Compound & System & Functional & Remark & Valence band maximum below the vacuum level [eV] \\
\hline
Hf₄P₂Se₃SCl₂ & two-dimensional structure & HSE06@PBE & doubtful & 5.5 \\
Al2SeS & sheet, +3% biaxial strain in its plane & PBEsol & - & 5.9 \\
GeSb₂SeTe₃ & two-dimensional structure & PBE & doubtful & 5.8 \\
SnNBr & sheet & PBE & - & 6.3 \\
Sn₃S₂Se₄ & two-dimensional structure, in-plane εxx = εyy = +1.6% & PBEsol & doubtful & 6.1 \\
Sb2SeTe2 & sheet, +3.6% biaxial strain in its plane & LDA & doubtful & 5.4 \\
Al₂TeSe & two-dimensional structure & PBE & doubtful & 5.5 \\
BiSbTe₃ & two-dimensional structure, in-plane εxx = εyy = +3% & HSE06@PBE & - & 5.5 \\
WMoSe₄ & two-dimensional structure, in-plane εxx = εyy = +3% & PBE & - & 5.2 \\
SnSSe & two-dimensional structure & PBEsol & doubtful & 5.6 \\
CrBr₃ & two-dimensional structure & LDA & - & 6.4 \\
ZrS₂ & two-dimensional structure, in-plane εxx = εyy = -1.5% & PBE & - & 6.9 \\
InCr₃O₄Cl₄ & two-dimensional structure & PBE & doubtful & 5.7 \\
CuI & two-dimensional structure, uniaxially strained in-plane by +1.5%, normal to a shortest lattice vector & PBEsol+D3(BJ) & - & 4.6 \\
Hf₄PtS₈TeSe & two-dimensional structure, in-plane εxx = εyy = +2.25% & r2SCAN & - & 5.6 \\
AgBiCl₄ & two-dimensional structure, lattice fixed to that of NaBiCl₄ & PBEsol & - & 6.2 \\
GeSb₂Se₂Te₂ & two-dimensional structure, uniaxially strained in-plane by +2%, normal to a shortest lattice vector & LDA & doubtful & 4.7 \\
PbO & sheet, on the lattice of SnO & LDA & - & 5.0 \\
GeSe & two-dimensional structure, +6% uniaxial strain along the shortest lattice vector & HSE06@PBE & doubtful: the k-points may have missed a band edge, or a crossing of bands & 4.6 \\
ZnSn₃O₄ & two-dimensional structure & PW91 & doubtful & 5.3 \\
MoSSe & two-dimensional structure, in-plane εxx = εyy = -1.5% & SCAN & - & 5.7 \\
GeBiSbTe₄ & two-dimensional structure, in-plane εxx = εyy = +1% & PBE & doubtful: the k-points may have missed a band edge, or a crossing of bands & 5.3 \\
SnBiSbTe₄ & two-dimensional structure, in-plane εxx = εyy = -3% & PBE0@PBE & - & 5.0 \\
GeS & two-dimensional structure, in-plane εxx = εyy = -3% & HSE06@PBE & - & 5.0 \\
PbSnO₂ & two-dimensional structure, uniaxially strained in-plane by +2%, normal to a shortest lattice vector & optB88-vdW & - & 4.9 \\
Mo₂SSe₃ & two-dimensional structure & r2SCAN & doubtful & 5.5 \\
GaOCl & two-dimensional structure & PBE & - & 8.2 \\
Al₅Ga₃Te₄Se₄ & two-dimensional structure, in-plane εxx = εyy = +1.6% & HSE06@PBE & doubtful & 5.7 \\
WS₂ & two-dimensional structure & HSE06 & - & 6.1 \\
HSnPSe₃ & two-dimensional structure & HSEsol & - & 5.8 \\
WMoTe4 & sheet & PBEsol & - & 4.8 \\
Hf₃S₄Se₂ & two-dimensional structure & PBEsol & - & 5.9 \\